Simulation summary

CaCuBi(10-10) (P63mc), film thickness 11.9 Å / DFT (r2SCAN) / EA 3.66 eV
Al2Si2S5O (Cm) / DFT (r2SCAN) / compression modulus 85 GPa